First-principles data

When a surface Mo atom (bonded to 10 Mo, and to Si of the adsorbate; 0.1 Å below the adsorbate-free surface's top heavy atom) beside the adsorbed product of the step SiCl4 → SiCl3* + Cl* on pristine Mo(110) (surface coverage 0.89 nm⁻²) is calculated with r2SCAN ΔSCF on r2SCAN+rVV10 geometries (remark: its lab check passed, but had no case like this; the product may have lower forms), the Mo 3d5/2 binding energy (referenced to the Fermi level, calibrated to one measured line) is 227.42 eV, the Mo 3d5/2 relative binding energy (substrate line set to zero) is -0.48 eV, the initial-state term of ΔE<sub>B</sub>(Mo 3d5/2) relative to the substrate line is -0.47 eV and the final-state contribution to the Mo 3d5/2 core-level shift relative to the substrate peak is -0.01 eV.